| compound | symmetry | case | method | result |
|---|---|---|---|---|
| cubic InP | F-43m, #216 | In primary knock-on atom (PKA), bonded to 4 P, 144-atom cell at 0 K, kicked along [0.34 0.92 -1], 49° from pointing at a bonded neighbour, on a line that passes 1.0 Å from the In atom 4.0 Å ahead | r2SCAN molecular dynamics | maximum PKA displacement at a recoil energy of 6.91 eV 2.43 Å; maximum PKA displacement at a recoil energy of 8.29 eV 2.68 Å; maximum PKA displacement at a recoil energy of 9.95 eV 2.99 Å; maximum PKA displacement at a recoil energy of 11.9 eV 3.47 Å; maximum PKA displacement at a recoil energy of 13.1 eV 3.99 Å; maximum PKA displacement at a recoil energy of 14.3 eV 5.40 Å |
| cubic BN | F-43m, #216 | B primary knock-on atom (PKA), bonded to 4 N, 184-atom cell at 0 K, kicked about 3° off [-1-1-1], 68° from pointing at a bonded neighbour, on a line that passes 0.2 Å from the N atom 4.7 Å ahead | r2SCAN molecular dynamics | maximum PKA displacement at a recoil energy of 24.8 eV 3.44 Å; maximum PKA displacement at a recoil energy of 29.7 eV 3.58 Å; maximum PKA displacement at a recoil energy of 35.7 eV 3.70 Å; maximum PKA displacement at a recoil energy of 42.8 eV 3.79 Å; maximum PKA displacement at a recoil energy of 51.4 eV 3.87 Å; maximum PKA displacement at a recoil energy of 56.3 eV 3.91 Å |
| cubic GaSb | F-43m, #216 | Ga primary knock-on atom (PKA), bonded to 4 Sb, 144-atom cell at 0 K, kicked about 3° off [111], 3° from pointing at a bonded neighbour, on a line that passes 0.1 Å from the Sb atom 2.6 Å ahead | r2SCAN molecular dynamics | maximum PKA displacement at a recoil energy of 6.91 eV 1.15 Å; maximum PKA displacement at a recoil energy of 8.29 eV 1.32 Å; maximum PKA displacement at a recoil energy of 9.95 eV 1.50 Å; maximum PKA displacement at a recoil energy of 11.9 eV 1.86 Å |